Relaxed structures from a DFT study of a Ga vacancy near the interface of Al2O3 on As-terminated In0.5Ga0.5As(001)

They can include metastable forms and reference structures, such as a clean host or a free molecule. Learned potentials proposed many of the starting structures, and made any amorphous part.

A periodic cell (Al58As56Ga23H4In24O81, net moment 1 μB), relaxed in r2SCAN:
246
Lattice="11.849 0 0 0 11.7451 0 -0.5169 -0.4714 31.2563" pbc="T T T"
As 4.142 4.629 0.201
As 0.962 0.671 0.254
As 7.962 2.034 0.257
As 8.14 7.675 0.275
As 10.654 4.746 0.428
H 5.245 5.653 0.417
As 0.672 6.423 0.526
As 3.494 9.262 0.656
As 9.623 9.64 0.652
In 11.82 2.678 1.609
In 5.808 8.613 1.603
Ga 2.681 11.386 1.635
In 5.741 2.863 1.71
Ga 8.542 11.69 1.755
Ga 2.634 5.622 1.914
Ga 9.019 5.863 1.887
In 11.706 8.546 1.905
As 4.119 1.241 3.045
As 10.093 1.317 3.143
As 7.394 4.345 3.155
As 4.215 7.035 3.232
As 7.275 10.105 3.211
As 1.443 4.043 3.34
As 1.425 10.047 3.331
As 10.153 7.217 3.532
Ga 8.696 2.763 4.621
Ga 2.875 2.664 4.737
Ga 2.836 8.522 4.679
In 5.698 11.605 4.652
In 11.624 11.556 4.684
In 5.705 5.539 4.815
In 11.735 5.579 4.801
Ga 8.661 8.683 4.771
As 7.311 1.323 6.12
As 4.152 10.059 6.103
As 1.455 1.232 6.169
As 10.045 4.176 6.196
As 1.491 7.083 6.21
As 7.292 7.153 6.16
As 10.07 10.11 6.19
As 4.227 3.964 6.377
In 11.693 2.704 7.629
Ga 8.652 5.692 7.618
In 11.69 8.604 7.613
In 5.75 8.656 7.629
Ga 2.858 11.518 7.608
Ga 8.688 11.596 7.557
Ga 2.858 5.617 7.653
In 5.671 2.326 7.992
As 10.013 1.326 9.068
As 7.262 4.221 9.053
As 4.124 7.189 9.079
As 10.005 7.206 9.065
As 1.405 10.138 9.069
As 7.309 10.202 9.054
As 1.371 4.273 9.16
In 5.638 0.251 10.082
In 11.657 -0.099 10.499
As 2.854 2.801 10.527
Ga 8.686 2.862 10.519
In 5.712 5.731 10.532
Ga 2.777 8.697 10.522
Ga 8.668 8.752 10.525
In 11.574 5.784 10.59
As 4.226 10.319 11.728
As 7.281 1.418 11.915
As 1.331 1.506 12.001
As 10.021 4.272 12.045
As 1.343 7.267 11.987
As 7.271 7.275 11.974
As 10.059 10.225 12.016
As 4.039 4.34 12.097
Ga 2.825 -0.069 13.217
Ga 8.7 0.048 13.407
Ga 8.617 5.784 13.397
In 5.719 8.842 13.416
In 5.788 2.863 13.506
Ga 2.595 5.798 13.511
In -0.22 8.732 13.499
In 11.62 2.924 13.631
As 1.432 10.353 14.738
As 4.121 1.31 14.765
As 4.017 7.277 14.823
As 7.388 10.344 14.844
As 9.948 7.197 14.86
As 7.279 4.477 15.02
As 10.074 1.403 15.099
As 1.365 4.336 15.158
Ga 2.848 8.966 16.22
In 5.612 -0.141 16.346
Ga 8.754 8.85 16.274
Ga 2.783 2.595 16.393
Ga 8.664 2.988 16.445
In -0.1 -0.146 16.549
In 5.483 5.839 16.487
In 11.496 5.861 16.501
As 0.749 8.07 17.447
As 6.577 8.036 17.498
H 8.405 0.384 17.719
As 2.104 0.644 17.747
As 4.553 3.64 17.693
As 7.298 1.423 17.757
As 4.664 9.665 17.847
As 10.629 9.555 17.863
As 9.983 4.545 18.245
H 1.094 7.818 18.901
Al 3.016 3.985 19.421
O 9.602 -0.208 19.737
O 1.41 4.695 19.752
O 6.88 5.926 19.814
Al -0.164 3.782 19.86
Al 6.917 7.869 19.896
O -0.005 1.994 19.959
Al 8.634 5.737 19.974
Al 1.574 1.09 20.056
Al 7.455 1.777 20.19
O 6.942 9.64 20.185
O 4.512 0.368 20.324
O 8.778 7.513 20.394
Al 10.4 1.084 20.494
O 9.127 2.365 20.52
Al 8.334 10.696 20.511
O 2.76 2.517 20.586
O 3.824 5.183 20.562
Al 5.628 10.844 20.624
O 6.074 2.812 20.714
Al 4.481 1.972 20.795
O 7.126 0.194 20.942
Al 5.477 5.77 20.869
Al 2.134 5.861 21.042
O 5.454 7.539 21.077
O 1.152 -0.089 21.263
O 2.637 7.54 21.404
O 11.145 3.895 21.59
O 8.737 4.984 21.605
O 0.388 6.416 21.6
Al 9.851 8.268 21.657
O -0.297 8.921 21.831
O 9.135 9.895 21.872
Al 9.337 3.35 22.018
Al 4.147 8.336 22.011
O 4.745 10.052 22.019
O 10.506 0.768 22.274
O 6.237 5.152 22.401
Al 1.086 7.881 22.383
Al 0.668 10.432 22.355
O 4.393 2.679 22.511
Al 6.173 3.352 22.465
O 1.986 4.794 22.512
O 7.794 2.577 22.645
Al 0.181 5.018 22.633
Al 2.717 3.249 22.814
Al 7.923 5.921 22.927
O 9.298 7.181 22.986
O 1.946 9.423 23.026
Al 9.747 10.874 23.209
Al 11.416 1.864 23.344
O 1.247 2.441 23.326
Al 4.805 10.989 23.583
O 5.896 0.765 23.731
O 10.106 3.023 23.679
O 4.111 7.727 23.715
O 11.423 10.748 23.806
O 8.483 0.04 24.008
Al 7.478 1.496 24.012
O 3.544 0.522 24.129
O 1.236 7.327 24.086
O 7.1 7.087 24.219
O 6.113 3.163 24.312
O -0.397 5.188 24.326
Al 4.645 1.945 24.447
O 8.313 4.871 24.392
O 6.15 10.033 24.378
O 9.076 9.455 24.525
O 3.23 3.308 24.642
Al 8.826 7.733 24.625
Al 2.59 8.584 24.563
Al 5.404 7.191 24.781
Al 9.962 4.312 24.914
O 3.782 9.973 24.851
O -0.036 1.397 25.019
Al 7.736 10.462 24.967
Al 6.686 4.623 25.124
Al 1.52 2.38 25.237
O 5.128 5.487 25.278
Al 0.82 6.117 25.319
Al -0.126 -0.296 25.399
Al 3.031 -0.301 25.68
O 7.902 1.662 25.811
Al 3.614 4.623 25.831
O 2.473 5.894 25.938
O 1.364 10.73 25.932
O 9.588 6.972 25.958
Al 5.338 9.849 25.997
O 2.467 1.293 26.297
O 4.954 1.961 26.269
O 0.976 3.661 26.269
O 5.343 8.09 26.316
O 2.255 8.431 26.325
O 10.326 0.025 26.488
O 9.864 3.455 26.455
Al 9.539 1.659 26.601
O 7.135 10.244 26.603
Al 6.566 2.313 26.787
O 6.827 4.078 26.766
O 0.307 6.716 26.908
O 4.424 11.1 26.892
Al 10.591 7.545 27.262
O 11.163 9.242 27.278
Al 1.157 9.545 27.351
O 3.523 3.844 27.461
Al 2.154 6.97 27.484
Al 3.511 2.023 27.553
Al 1.113 3.637 28.002
Al 5.221 7.603 28.048
Al 10.648 10.817 28.003
O 3.85 6.507 28.244
Al 9.705 3.689 28.316
Al 7.718 9.994 28.267
O 9.392 1.913 28.372
Al 6.771 4.835 28.36
O 6.607 6.571 28.424
O 8.442 8.439 28.37
O 0.493 11.122 28.379
O 6.911 2.005 28.45
O 1.87 2.113 28.641
O 11.364 4.082 28.705
O 1.692 5.284 28.709
O 1.793 8.432 28.67
O 9.07 11.094 28.736
Al 4.768 11.197 28.66
O 8.48 4.897 28.77
O 4.723 9.137 28.79
O 4.471 1.319 28.908
O 10.365 6.735 28.851
Al 3.633 4.875 28.989
O 6.566 11.146 29.017
Al 8.461 6.838 29.113
Al 8.012 0.782 29.222
O 5.439 4.086 29.224
O 3.001 11.011 29.221
Al 1.577 0.436 29.378
Al -0.069 5.708 29.374
Al 3.085 9.243 29.608
Al 5.676 2.343 29.727
H 9.545 9.361 30.481

A periodic cell (Al58As56Ga23H4In24O81, charge -1), relaxed in r2SCAN:
246
Lattice="11.849 0 0 0 11.7451 0 -0.5169 -0.4714 31.2563" pbc="T T T"
As 7.957 2.049 0.244
As 4.149 4.632 0.201
As 0.978 0.707 0.253
As 8.157 7.702 0.282
As 10.671 4.786 0.417
H 5.255 5.656 0.407
As 0.688 6.462 0.522
As 3.503 9.321 0.639
As 9.643 9.663 0.668
In -0.017 2.716 1.601
In 5.815 8.669 1.592
In 5.76 2.874 1.749
Ga 2.688 11.423 1.65
Ga 8.555 11.713 1.775
Ga 2.647 5.647 1.915
Ga 9.04 5.886 1.895
In 11.718 8.563 1.949
As 4.14 1.239 3.087
As 10.12 1.343 3.138
As 7.427 4.37 3.167
As 4.21 7.112 3.192
As 7.292 10.121 3.231
As 1.447 4.07 3.337
As 1.443 10.077 3.359
As 10.171 7.218 3.569
Ga 8.748 2.781 4.642
Ga 2.88 2.694 4.742
In 5.719 5.65 4.746
Ga 2.856 8.548 4.724
In 5.697 11.569 4.717
In 11.637 11.594 4.715
Ga 8.677 8.696 4.813
In -0.081 5.59 4.86
As 7.353 1.321 6.108
As 1.496 1.227 6.182
As 7.304 7.158 6.196
As 4.202 9.988 6.204
As 10.082 10.134 6.221
As 4.199 4.148 6.254
As 10.103 4.155 6.257
As 1.518 7.11 6.269
Ga 8.668 5.677 7.644
Ga 8.696 11.608 7.61
In 5.748 2.626 7.742
In -0.055 2.696 7.721
In 11.707 8.625 7.662
Ga 2.922 11.52 7.651
Ga 2.874 5.654 7.766
In 5.748 8.529 7.801
As 10.083 1.284 9.086
As 7.309 4.231 9.129
As 9.997 7.215 9.067
As 1.486 10.088 9.105
As 7.34 10.162 9.099
As 4.013 1.327 9.164
As 1.422 4.297 9.293
As 4.226 6.981 9.349
In -0.099 -0.116 10.526
In 5.702 -0.101 10.509
Ga 8.738 2.793 10.515
In 11.533 5.784 10.583
Ga 2.792 8.592 10.605
Ga 8.691 8.727 10.569
In 5.689 5.321 10.973
As 2.803 3.505 11.272
As 7.323 1.422 11.977
As 1.381 1.537 12.012
As 1.286 7.232 12.026
As 7.3 7.21 11.977
As 4.185 10.094 12
As 10.09 10.237 12.025
As 10.044 4.22 12.073
In 5.785 3.215 13.197
Ga 2.437 5.411 13.245
Ga 2.839 -0.024 13.273
Ga 8.663 5.774 13.419
Ga 8.708 0.016 13.453
In -0.219 8.745 13.531
In 5.713 8.589 13.561
In 11.595 2.789 13.665
As 4.194 1.51 14.618
As 3.913 6.966 14.741
As 1.457 10.333 14.763
As 7.387 10.262 14.829
As 9.973 7.194 14.888
As 7.314 4.46 15.035
As 10.06 1.316 15.169
As 1.305 4.251 15.19
Ga 2.865 8.809 16.102
In 5.597 -0.105 16.2
Ga 8.757 8.821 16.308
Ga 2.786 2.568 16.368
Ga 8.641 2.934 16.439
In 5.475 5.761 16.491
In 11.491 5.828 16.516
In -0.069 -0.216 16.599
As 0.772 8.016 17.454
As 6.534 8.012 17.464
H 8.358 0.322 17.702
As 7.264 1.373 17.747
As 4.628 9.665 17.706
As 2.147 0.622 17.752
As 4.546 3.558 17.752
As 10.652 9.493 17.913
As 9.95 4.534 18.252
H 1.155 7.768 18.901
Al 2.987 3.995 19.419
O 9.592 -0.206 19.722
O 1.387 4.702 19.748
Al -0.189 3.785 19.846
O 6.86 5.938 19.807
O -0.011 1.994 19.945
Al 6.886 7.883 19.864
Al 1.571 1.092 20.049
Al 8.616 5.745 19.96
Al 7.46 1.771 20.162
O 6.914 9.66 20.157
O 4.521 0.399 20.309
O 8.749 7.524 20.385
Al 10.396 1.082 20.48
O 9.124 2.361 20.516
Al 8.322 10.697 20.492
O 3.804 5.199 20.555
Al 5.63 10.878 20.634
Al 4.497 2.024 20.715
O 2.727 2.54 20.654
O 6.109 2.835 20.694
Al 5.461 5.785 20.86
O 7.132 0.203 20.956
Al 2.116 5.874 21.034
O 5.433 7.555 21.065
O 1.14 -0.089 21.253
O 2.62 7.553 21.404
O 11.137 3.89 21.583
O 8.728 4.991 21.594
O 0.373 6.422 21.601
Al 9.835 8.275 21.638
O -0.313 8.928 21.833
O 9.119 9.902 21.86
Al 9.328 3.355 22.005
Al 4.132 8.353 22
O 4.731 10.071 22.009
O 10.499 0.765 22.262
Al 0.653 10.438 22.349
Al 6.176 3.362 22.447
O 6.229 5.166 22.392
Al 1.069 7.886 22.384
O 4.415 2.688 22.475
O 1.977 4.789 22.493
O 7.794 2.588 22.649
Al 0.177 5.013 22.621
Al 2.705 3.215 22.7
Al 7.916 5.931 22.91
O 9.287 7.191 22.974
O 1.93 9.431 23.026
Al 9.736 10.883 23.196
Al 11.41 1.869 23.325
O 1.24 2.439 23.292
Al 4.795 11.004 23.575
O 5.89 0.771 23.739
O 10.099 3.024 23.669
O 4.102 7.743 23.706
O 11.411 10.758 23.803
O 8.475 0.049 24.003
Al 7.471 1.506 24.007
O 3.533 0.536 24.11
O 1.231 7.329 24.084
O 7.091 7.093 24.214
O 6.108 3.176 24.301
O 11.443 5.193 24.312
Al 4.633 1.967 24.422
O 8.31 4.883 24.38
O 6.139 10.035 24.365
O 9.064 9.462 24.513
O 3.222 3.313 24.601
Al 8.817 7.74 24.613
Al 2.581 8.592 24.556
Al 5.394 7.2 24.77
O 3.771 9.987 24.842
Al 9.955 4.315 24.896
O -0.032 1.417 25.004
Al 7.724 10.469 24.953
Al 6.68 4.638 25.107
Al 1.532 2.405 25.196
O 5.119 5.496 25.261
Al 0.822 6.104 25.309
Al -0.129 -0.273 25.388
Al 3.023 -0.281 25.666
O 7.894 1.677 25.805
Al 3.603 4.624 25.798
O 2.481 5.911 25.927
O 1.358 10.749 25.928
O 9.578 6.988 25.951
Al 5.327 9.86 25.985
O 0.984 3.693 26.232
O 2.459 1.315 26.276
O 4.943 1.985 26.253
O 5.333 8.1 26.305
O 2.249 8.448 26.318
O 9.86 3.467 26.442
O 10.322 0.044 26.477
Al 9.529 1.674 26.593
O 7.125 10.254 26.59
Al 6.555 2.334 26.773
O 6.824 4.098 26.752
O 0.306 6.722 26.891
O 4.423 11.123 26.872
Al 10.596 7.551 27.246
O 11.156 9.253 27.268
Al 1.15 9.563 27.343
O 3.511 3.862 27.443
Al 3.503 2.041 27.534
Al 2.15 6.985 27.473
Al 1.112 3.661 27.971
Al 5.215 7.619 28.04
Al 10.636 10.829 27.989
O 3.843 6.525 28.242
Al 9.7 3.707 28.303
Al 6.766 4.852 28.348
Al 7.704 10.013 28.257
O 9.383 1.932 28.363
O 6.901 2.024 28.437
O 6.599 6.587 28.423
O 8.423 8.459 28.376
O 0.476 11.138 28.373
O 1.858 2.132 28.616
Al 4.758 11.219 28.641
O 11.361 4.099 28.681
O 1.687 5.298 28.697
O 1.784 8.448 28.66
O 9.059 11.113 28.72
O 8.475 4.913 28.76
O 10.361 6.751 28.838
O 4.713 9.159 28.771
O 4.461 1.339 28.894
Al 3.627 4.888 28.978
O 6.554 11.167 29.002
Al 8.458 6.858 29.114
Al 8.003 0.802 29.212
O 5.432 4.101 29.208
O 2.986 11.033 29.182
Al 1.566 0.458 29.362
Al -0.078 5.718 29.376
Al 3.074 9.27 29.591
Al 5.668 2.358 29.72
H 9.581 9.381 30.5

A periodic cell (Al58As56Ga23H4In24O81, charge -2, net moment 1 μB), relaxed in r2SCAN:
246
Lattice="11.849 0 0 0 11.7451 0 -0.5169 -0.4714 31.2563" pbc="T T T"
As 4.037 4.684 0.093
As 1.012 0.63 0.269
As 8.199 7.616 0.296
As 8.474 1.749 0.406
As 10.658 4.659 0.414
H 5.255 5.546 0.37
As 0.655 6.356 0.502
As 3.572 9.294 0.609
As 9.738 9.525 0.678
In 6.048 2.629 1.324
In 11.812 2.599 1.622
In 5.883 8.619 1.564
Ga 2.778 11.396 1.64
Ga 8.768 11.539 1.838
Ga 2.663 5.624 1.874
Ga 9.063 5.767 1.906
In 11.798 8.457 1.933
As 4.307 1.23 2.944
As 7.426 4.203 3.046
As 4.265 7.071 3.175
As 10.233 1.207 3.28
As 1.507 3.993 3.284
As 1.516 9.999 3.329
As 7.367 10.032 3.251
As 10.217 7.133 3.547
Ga 3.001 2.613 4.622
Ga 8.764 2.701 4.602
In 5.822 5.564 4.648
In 5.739 11.532 4.644
Ga 2.922 8.506 4.714
In -0.014 5.505 4.801
Ga 8.731 8.599 4.809
In 11.745 11.447 4.779
As 1.588 1.175 6.138
As 7.385 1.232 6.11
As 4.268 4.093 6.168
As 10.123 4.102 6.173
As 1.561 7.043 6.224
As 7.364 7.072 6.19
As 4.259 9.986 6.204
As 10.124 10.025 6.255
In -0.104 2.587 7.582
Ga 8.785 5.627 7.625
Ga 2.846 11.421 7.637
Ga 8.731 11.521 7.622
In 5.862 2.687 7.679
Ga 2.938 5.58 7.669
In -0.095 8.508 7.667
In 5.795 8.479 7.762
As 4.198 1.171 9.117
As 10.124 1.195 9.082
As 1.47 4.103 9.084
As 7.454 4.185 9.106
As 10.135 7.077 9.144
As 1.528 9.956 9.139
As 7.378 10.086 9.123
As 4.282 6.908 9.264
In -0.125 11.462 10.514
Ga 8.759 2.674 10.554
As 2.975 2.781 10.589
Ga 2.883 8.451 10.626
Ga 8.765 8.633 10.592
In 5.901 -0.157 10.722
In -0.108 5.618 10.651
In 5.789 5.293 10.848
As 1.415 1.34 11.917
As 7.33 7.166 11.982
As 4.239 10.014 12.018
As 10.085 4.164 12.069
As 1.569 6.963 12.136
As 10.154 10.096 12.074
As 7.281 1.552 12.151
In 5.163 3.667 13.191
Ga 2.885 -0.119 13.307
Ga 8.756 0.017 13.407
Ga 8.676 5.726 13.436
In -0.062 8.562 13.509
In -0.107 2.826 13.609
In 5.793 8.573 13.616
Ga 2.938 5.366 13.687
As 4.201 1.481 14.615
As 1.466 10.289 14.793
As 7.464 10.269 14.836
As 10.012 7.152 14.895
As 7.215 4.438 14.965
As 3.999 7.159 15.027
As 10.143 1.344 15.094
As 1.356 4.225 15.287
In 5.672 -0.078 16.178
Ga 8.627 2.944 16.323
Ga 8.824 8.825 16.316
Ga 2.888 8.952 16.316
Ga 2.797 2.483 16.406
In -0.074 -0.201 16.587
In 5.588 5.791 16.613
In 11.5 5.806 16.562
As 0.781 8.021 17.516
As 6.613 8.079 17.532
H 8.424 0.367 17.693
As 7.322 1.409 17.708
As 2.139 0.566 17.803
As 4.542 3.537 17.795
As 4.74 9.792 17.838
As 10.669 9.513 17.933
As 9.911 4.558 18.27
H 1.109 7.768 18.977
Al 2.955 4.024 19.42
O 9.563 -0.19 19.745
O 1.354 4.731 19.74
Al -0.222 3.806 19.846
O 6.848 5.962 19.837
O -0.038 2.013 19.941
Al 6.891 7.905 19.92
Al 8.605 5.767 19.991
Al 1.548 1.113 20.077
Al 7.436 1.807 20.132
O 6.904 9.664 20.234
O 4.454 0.451 20.335
O 8.739 7.545 20.423
Al 10.368 1.105 20.488
O 9.093 2.384 20.524
O 3.774 5.234 20.547
Al 8.28 10.736 20.524
Al 5.552 10.885 20.547
Al 4.479 2.089 20.683
O 2.683 2.581 20.667
O 6.107 2.878 20.687
O 7.065 0.241 20.888
Al 5.434 5.807 20.873
Al 2.083 5.91 21.025
O 5.404 7.573 21.077
O 1.092 -0.05 21.286
O 2.586 7.59 21.392
O 11.11 3.904 21.588
O 8.708 5.018 21.629
O 0.338 6.453 21.584
Al 9.799 8.318 21.673
O -0.35 8.96 21.837
O 9.088 9.95 21.893
Al 9.29 3.371 22.019
Al 4.101 8.384 21.995
O 4.68 10.103 21.983
O 10.461 0.803 22.273
Al 6.153 3.387 22.447
O 6.199 5.192 22.404
Al 1.035 7.918 22.371
Al 0.602 10.468 22.37
O 4.395 2.746 22.454
O 1.947 4.832 22.486
Al 0.143 5.048 22.61
O 7.765 2.612 22.674
Al 2.682 3.253 22.669
Al 7.882 5.961 22.938
O 9.258 7.23 23.003
O 1.887 9.462 23.024
Al 9.687 10.939 23.228
Al 11.384 1.915 23.314
O 1.211 2.494 23.272
Al 4.755 11.046 23.545
O 10.065 3.054 23.677
O 4.064 7.768 23.699
O 5.845 0.808 23.752
O 11.363 10.788 23.821
O 8.434 0.12 24.041
O 3.493 0.583 24.096
Al 7.405 1.568 24.063
O 1.197 7.352 24.063
O 7.052 7.146 24.197
O 6.081 3.194 24.305
O 11.389 5.234 24.293
O 6.096 10.081 24.35
Al 4.598 2.006 24.441
O 8.265 4.915 24.412
Al 2.543 8.621 24.545
O 9.01 9.522 24.528
O 3.197 3.355 24.591
Al 8.759 7.799 24.623
Al 5.36 7.221 24.759
O 3.725 10.028 24.82
Al 9.92 4.34 24.901
O -0.043 1.455 24.98
Al 7.667 10.527 24.964
Al 6.649 4.627 25.148
Al 1.499 2.458 25.165
O 5.103 5.517 25.278
Al 0.787 6.122 25.285
Al -0.164 -0.218 25.393
Al 2.98 -0.237 25.645
Al 3.563 4.668 25.792
O 7.794 1.681 25.892
O 2.451 5.966 25.895
O 1.32 10.803 25.929
O 9.496 7.051 25.973
Al 5.272 9.898 25.964
O 2.415 1.368 26.248
O 0.932 3.762 26.183
O 4.901 2.053 26.284
O 5.29 8.138 26.277
O 2.198 8.502 26.303
O 9.808 3.489 26.443
O 10.288 0.107 26.474
Al 9.451 1.706 26.621
O 7.057 10.287 26.593
O 6.798 4.097 26.793
O 0.257 6.774 26.841
O 4.376 11.175 26.845
Al 6.491 2.342 26.924
Al 10.564 7.596 27.227
O 11.111 9.3 27.252
Al 1.106 9.617 27.337
O 3.395 3.918 27.438
Al 2.097 7.038 27.446
Al 3.421 2.099 27.52
Al 1.077 3.728 27.928
Al 5.181 7.668 28.011
Al 10.581 10.869 27.98
O 3.791 6.601 28.194
Al 9.653 3.747 28.318
Al 7.637 10.072 28.264
O 9.3 1.984 28.374
Al 6.721 4.903 28.361
O 6.563 6.638 28.401
O 8.35 8.522 28.422
O 0.421 11.184 28.365
O 6.812 2.12 28.637
O 1.771 2.174 28.587
O 11.322 4.153 28.647
O 1.616 5.399 28.637
O 1.736 8.497 28.647
Al 4.703 11.279 28.616
O 4.684 9.213 28.73
O 9.004 11.157 28.688
O 8.435 4.966 28.766
O 10.33 6.807 28.823
O 4.369 1.391 28.86
Al 3.555 4.993 28.966
O 6.492 11.245 28.998
Al 8.419 6.903 29.107
O 5.324 4.213 29.152
O 2.938 11.063 29.16
Al 7.964 0.838 29.288
Al 1.518 0.493 29.354
Al -0.114 5.767 29.352
Al 3.05 9.3 29.566
Al 5.428 2.497 29.79
H 9.593 9.341 30.504

A periodic cell (Al58As56Ga23H4In24O81, charge -1, net moment 2 μB), relaxed in r2SCAN:
246
Lattice="11.849 0 0 0 11.7451 0 -0.5169 -0.4714 31.2563" pbc="T T T"
As 4.029 4.691 0.119
As 0.989 0.633 0.268
As 8.179 7.622 0.298
As 8.435 1.769 0.405
As 10.635 4.666 0.42
H 5.239 5.564 0.398
As 0.632 6.362 0.507
As 3.546 9.293 0.616
As 9.709 9.537 0.683
In 5.992 2.651 1.329
In 11.793 2.607 1.617
In 5.861 8.626 1.56
Ga 2.751 11.398 1.638
Ga 8.733 11.555 1.834
Ga 2.633 5.636 1.88
Ga 9.038 5.776 1.907
In 11.77 8.464 1.929
As 4.273 1.232 2.954
As 7.394 4.21 3.042
As 4.235 7.083 3.177
As 10.202 1.225 3.272
As 1.47 4.007 3.293
As 1.488 10.002 3.328
As 7.337 10.042 3.251
As 10.188 7.144 3.55
Ga 2.969 2.625 4.614
Ga 8.73 2.714 4.592
In 5.785 5.567 4.636
In 5.707 11.531 4.648
Ga 2.891 8.51 4.712
In -0.056 5.515 4.811
Ga 8.698 8.61 4.804
In 11.711 11.456 4.758
As 1.553 1.186 6.119
As 7.351 1.244 6.107
As 4.236 4.103 6.167
As 10.063 4.122 6.185
As 1.536 7.046 6.229
As 7.321 7.077 6.18
As 4.228 9.98 6.215
As 10.094 10.039 6.243
In 11.71 2.601 7.546
Ga 8.714 5.643 7.636
In 11.72 8.518 7.645
Ga 2.809 11.436 7.611
Ga 8.699 11.531 7.601
In 5.833 2.701 7.669
Ga 2.905 5.578 7.671
In 5.756 8.455 7.767
As 4.15 1.198 9.093
As 10.098 1.212 9.056
As 1.425 4.105 9.067
As 10.088 7.099 9.122
As 1.489 9.983 9.111
As 7.348 10.083 9.097
As 7.362 4.218 9.151
As 4.243 6.886 9.307
Ga 8.773 2.73 10.497
In -0.149 11.489 10.494
As 2.936 2.811 10.577
In -0.165 5.623 10.598
Ga 2.849 8.499 10.585
Ga 8.727 8.641 10.573
In 5.825 11.564 10.644
In 5.707 5.293 10.98
As 1.403 1.353 11.903
As 7.362 1.442 12.037
As 1.429 7.093 12.048
As 7.321 7.169 11.995
As 4.219 10.019 12.007
As 10.103 10.141 12.048
As 10.075 4.173 12.06
In 5.717 3.272 13.185
Ga 2.885 -0.096 13.277
Ga 8.705 5.752 13.434
Ga 8.785 0.012 13.466
In -0.124 8.654 13.508
In -0.116 2.826 13.588
Ga 2.755 5.59 13.553
In 5.81 8.613 13.597
As 4.209 1.492 14.604
As 1.476 10.314 14.773
As 10.02 7.182 14.895
As 7.455 10.292 14.859
As 7.32 4.463 15.027
As 4.021 7.159 14.953
As 10.16 1.366 15.119
As 1.382 4.263 15.198
In 5.66 -0.055 16.207
Ga 8.818 8.833 16.327
Ga 2.895 8.945 16.265
Ga 2.823 2.557 16.375
Ga 8.699 2.968 16.416
In 11.53 5.821 16.536
In -0.05 -0.192 16.588
In 5.559 5.786 16.579
As 0.8 8.032 17.49
As 6.601 8.064 17.51
H 8.411 0.36 17.709
As 7.325 1.42 17.729
As 2.163 0.622 17.76
As 4.564 3.575 17.757
As 4.724 9.77 17.801
As 10.687 9.523 17.927
As 9.951 4.566 18.265
H 1.149 7.781 18.945
Al 2.986 4.011 19.421
O 9.583 -0.19 19.734
O 1.382 4.72 19.738
O 6.86 5.958 19.823
O -0.021 2.01 19.931
Al -0.192 3.801 19.853
Al 6.9 7.903 19.906
Al 8.614 5.766 19.99
Al 1.564 1.112 20.055
Al 7.442 1.804 20.162
O 6.919 9.669 20.204
O 4.484 0.422 20.326
O 8.752 7.544 20.407
Al 10.383 1.105 20.487
O 9.106 2.386 20.52
O 3.796 5.223 20.546
Al 8.306 10.731 20.516
O 2.718 2.559 20.624
Al 5.593 10.882 20.596
Al 4.477 2.041 20.746
O 6.088 2.856 20.699
O 7.096 0.231 20.92
Al 5.451 5.805 20.869
Al 2.104 5.9 21.025
O 5.422 7.573 21.07
O 1.112 -0.063 21.255
O 2.607 7.58 21.388
O 11.126 3.904 21.586
O 8.719 5.015 21.624
O 0.357 6.446 21.578
Al 9.815 8.31 21.667
O -0.334 8.954 21.826
O 9.103 9.941 21.885
Al 9.304 3.37 22.02
Al 4.117 8.376 22.001
O 4.708 10.094 22.001
O 10.479 0.804 22.268
O 6.21 5.187 22.398
Al 1.053 7.915 22.364
Al 0.62 10.466 22.355
O 4.39 2.732 22.479
Al 6.157 3.385 22.457
O 1.962 4.831 22.492
Al 0.155 5.048 22.614
O 7.771 2.608 22.665
Al 2.697 3.27 22.745
Al 7.891 5.955 22.941
O 9.266 7.225 22.995
O 1.906 9.459 23.014
Al 9.698 10.924 23.228
Al 11.392 1.91 23.322
O 1.22 2.491 23.29
Al 4.768 11.037 23.566
O 5.858 0.804 23.749
O 10.075 3.055 23.676
O 4.077 7.76 23.702
O 11.379 10.782 23.809
O 8.449 0.114 24.037
O 3.507 0.575 24.11
Al 7.42 1.562 24.059
O 1.206 7.355 24.059
O 7.062 7.142 24.196
O 6.091 3.19 24.309
O 11.403 5.231 24.297
O 8.273 4.908 24.412
O 6.111 10.079 24.363
Al 4.613 1.993 24.459
Al 2.553 8.619 24.546
O 9.023 9.518 24.522
O 3.207 3.353 24.611
Al 8.771 7.795 24.619
Al 5.372 7.216 24.767
O 3.738 10.018 24.828
Al 9.931 4.34 24.907
O -0.044 1.442 24.986
Al 7.684 10.526 24.973
Al 1.494 2.441 25.192
Al 6.66 4.622 25.159
O 5.113 5.512 25.284
Al 0.791 6.136 25.287
Al -0.161 -0.236 25.392
Al 2.99 -0.249 25.658
Al 3.574 4.667 25.812
O 7.807 1.676 25.888
O 2.45 5.955 25.9
O 1.327 10.791 25.927
O 9.511 7.042 25.965
Al 5.29 9.89 25.978
O 0.932 3.74 26.207
O 2.425 1.355 26.262
O 4.913 2.039 26.291
O 5.302 8.131 26.287
O 2.205 8.491 26.303
O 9.814 3.484 26.446
O 10.291 0.093 26.475
Al 9.464 1.698 26.621
O 7.075 10.282 26.6
O 6.801 4.09 26.802
O 0.262 6.771 26.85
Al 6.504 2.332 26.924
O 4.386 11.162 26.856
Al 10.564 7.592 27.232
O 11.116 9.294 27.252
Al 1.111 9.606 27.337
O 3.413 3.909 27.45
Al 3.43 2.09 27.534
Al 2.103 7.029 27.452
Al 1.074 3.714 27.948
Al 5.185 7.659 28.021
Al 10.591 10.862 27.984
O 3.796 6.589 28.2
Al 9.655 3.739 28.321
Al 7.651 10.061 28.272
O 9.309 1.974 28.375
Al 6.722 4.891 28.374
O 6.566 6.628 28.411
O 8.362 8.508 28.417
O 0.431 11.175 28.365
O 6.824 2.109 28.635
O 1.783 2.165 28.602
O 1.621 5.385 28.65
O 1.741 8.489 28.648
Al 4.712 11.267 28.628
O 11.321 4.143 28.664
O 4.687 9.202 28.743
O 9.016 11.147 28.7
O 8.438 4.957 28.773
O 10.331 6.797 28.826
O 4.382 1.38 28.869
Al 3.558 4.982 28.979
O 6.503 11.231 29.006
Al 8.42 6.892 29.109
O 5.331 4.199 29.177
O 2.945 11.057 29.172
Al 7.974 0.828 29.29
Al 1.523 0.484 29.36
Al -0.113 5.762 29.355
Al 3.05 9.294 29.572
Al 5.451 2.478 29.793
H 9.57 9.349 30.511
